First-principles data

With r²SCAN, we obtain for hexagonal NiS a lattice constant a of 3.413 Å, a lattice constant c of 5.212 Å, a density of 5.733 g/cm³, a mean distance to the nearest neighbour of 2.362 Å and a shortest distance between two atoms of 2.362 Å. In the lab, it shows a = 9.616 Å (hexagonal) and a density of 5.5 g/cm³ (NiAs type).

With r²SCAN, we obtain for Pd4SiP(110) [I41/amd] (4.0-Å-thick slab) a work function of 4.9 eV.

With GGA-PBEsol, we obtain for Rh substituting for Si in Lu2Si2O7 [C2/m] (25% Rh) a net spin moment of the cell of 1 μB and a largest spin moment on one atom of 0.466 μB.

With BEEF-vdW, we obtain for Ni substituting for Co in TaNbRu5Co [P4/mmm] (1 in 4) (remark: doubtful: it includes the strain energy of another functional's geometry) a substitution energy of -0.3 eV.

With SOGGA11, we obtain for Fe8Ni2In3Ga [Pm] a density of states within about 0.4 eV of the Fermi level of 0.670 states/eV per atom, a spin polarisation near the Fermi level of -4.62 % and a largest spin moment on one atom of 2.333 μB.

With TASK, we obtain for the neutral oxygen vacancy (site 3 of 8) in Na2Te3Mo3O16 [C2] (calculated in a cell of 24 atoms) a net spin moment of the cell of 1.999 μB and a largest spin moment on one atom of 0.939 μB.

With GGA-PBEsol, we obtain for SrNi2Ga2(100) [P4/nmm] (8.4-Å-thick slab) a calculated band gap of 0.0 eV.

With HSE, we obtain for a neutral Te vacancy (site 2 of 4) in Ge3Sb2Se2Te4 [Cm] (33-atom cell) a calculated gap between filled and empty levels of 0.000 eV.

With TM, we obtain for a neutral Sn-on-P antisite in Sr4SnP [P4/mmm] (24-atom cell) a density of states within about 0.4 eV of the Fermi level of 0.393 states/eV per atom.

With HSE, we obtain for a neutral S vacancy (site 3 of 6) in a sheet of TaSn3S6Se2 (36-atom cell) (remark: doubtful) a work function of 5.0 eV.

With rev-vdW-DF2, we obtain for CaIn6Ga [P4/mmm] a density of states within about 0.4 eV of the Fermi level of 0.447 states/eV per atom.

Calculations on CaLaYAg(110) [P4mm] (12.8-Å-thick slab) with optB88-vdW yield a calculated band gap of 0.0 eV.